Computed values

Na₂FeSnF₆ in P1, triclinic by r2SCAN+U → ΔE_f -2.61 eV atom⁻¹
CsCeBr₄ in Cmcm, orthorhombic by r2SCAN+U → mean energy of the filled bromine 4p states measured from the valence band edge -2.08 eV